DFT results

beta1-Cu3Al (Fm-3m), Bi substituting for Al, 25% Bi
functional: OFR2
remark: doubtful
N(E) within ~0.4 eV of EF: 0.309 states/eV per atom